Computed values

Formula & Space group & System & Theory & Result & experiment \\
\hline
inverse perovskite Ba3PbO & Pm-3m, No. 221 & (211) facet & r²SCAN & surface energy 0.55 J/m² & - \\
Y2FeCrO6 & P2_1/c, No. 14 & - & r²SCAN & energy of formation -3.01 eV per atom & - \\
ordered AgGaTe0.5Se1.5 & C2, No. 5 & (101) facet & r²SCAN & surface energy 0.35 J/m² & - \\
orthorhombic NiGe & - & - & GGA-PBEsol & bulk modulus 156 GPa & - \\
MnZn2 & I4_1/amd, No. 141 & - & r²SCAN & volume 13.9 Å³ per atom & - \\
Ba4HfO6 & R-3c, No. 167 & C_{i} defect & r²SCAN & change of the cell's net moment with one C atom added 2 μB & - \\
Zr2ZnGa3 & Cm & - & r²SCAN & shear modulus 75 GPa; Young's modulus 185 GPa & - \\
Rh7Pt5 & C2/m, No. 12 & - & r²SCAN & volume 14.4 Å³ per atom & - \\
CdSe & Fm-3m, No. 225 & - & B3LYP & calculated band gap 0.53 eV & CdSe (hexagonal, P63mc): band gap = 1.7 eV \\
K3CuS2 & R-3c, No. 167 & - & a calculation of effective masses (r²SCAN on HSE06's structure, without spin-orbit coupling) & density-of-states mass of the electrons 0.47 mₑ; density-of-states mass of the holes 19.74 mₑ; mean hole mass 13.38 mₑ; electrons' least distance to the next band, among the states near their edge 0.96 eV; electron mass in the lightest direction 0.35 mₑ; electron mass in the heaviest direction 0.56 mₑ & - \\
Pb3(PO4)2 & C2/c, No. 15 & - & DD-RSH-CAM & calculated band gap by DD-RSH-CAM 5.92 eV & - \\
BaBi2 & P2_1/m, No. 11 & - & r²SCAN+rVV10 & volume 37.5 Å³ per atom & - \\